Calculated properties

- Ga4InP4Sb (space group Imm2, orthorhombic): HSE longest Sb bond length in the first coordination shell 2.720 Å
- KNi2P2Sb2 (space group Immm, orthorhombic): r²SCAN longest Sb bond length in the first coordination shell 2.598 Å
- Ga2Al3AsSb4 (space group Cm), -2% uniaxial strain along [010]: HSE longest Sb bond length in the first coordination shell 2.675 Å, average transverse strain 0.462 %
- CuSb (space group P21/m), at 8 GPa: r²SCAN longest Sb bond length in the first coordination shell 2.860 Å, volume strain ε_V -7.100 %
- Ga3InPSb3 (space group Amm2, orthorhombic), +3% biaxial strain in the (100) plane: r²SCAN longest Sb bond length in the first coordination shell 2.876 Å, ε_zz (z normal to the (100) plane) -1.416 %
- AlAs3Ga4Sb2 (space group Imm2, orthorhombic), +1.5% biaxial strain in the (100) plane: HSE longest Sb bond length in the first coordination shell 2.642 Å, ε_zz (z normal to the (100) plane) -0.827 %
- Bi2In6PSb3 (space group Cm, monoclinic), +3% uniaxial strain along [001]: r²SCAN longest Sb bond length in the first coordination shell 2.962 Å, average transverse strain -0.837 %
- SbSc5 (space group Cmmm, orthorhombic), at 1 GPa: r²SCAN longest Sb bond length in the first coordination shell 3.289 Å, volume strain ε_V -1.502 %
- Cu3Pd3In2SnSb (space group Pm), +1.5% biaxial strain in the (001) plane: r²SCAN longest Sb bond length in the first coordination shell 3.001 Å, ε_zz (z normal to the (001) plane) -1.296 %
- Ca2NSbZn (space group P21/m, monoclinic), -1% biaxial strain in the (100) plane: HSE longest Sb bond length in the first coordination shell 2.568 Å, ε_zz (z normal to the (100) plane) 0.655 %
- B8P6SbAs (space group Amm2), -2.4% uniaxial strain along [001]: HSE longest Sb bond length in the first coordination shell 2.173 Å, average transverse strain 0.486 %
- In6N2P3Sb (space group Pm, monoclinic), -0.5% biaxial strain in the (010) plane: r²SCAN longest Sb bond length in the first coordination shell 2.759 Å, ε_zz (z normal to the (010) plane) 0.484 %
- BiGeSbTe4 (space group Cm, monoclinic), -3.6% biaxial strain in the (100) plane: r2SCAN+rVV10 longest Sb bond length in the first coordination shell 3.192 Å, ε_zz (z normal to the (100) plane) 2.940 %
- indium(III) antimonide (space group Cmcm, orthorhombic), at 1 GPa: r²SCAN longest Sb bond length in the first coordination shell 3.963 Å, volume strain ε_V -2.388 %
- Al3As6Ga4InSb2 (space group Cm, monoclinic), +2.4% uniaxial strain along [100]: HSE longest Sb bond length in the first coordination shell 2.732 Å, average transverse strain -0.534 %
- AgSbSe (space group Pnma, orthorhombic): HSE longest Sb bond length in the first coordination shell 2.886 Å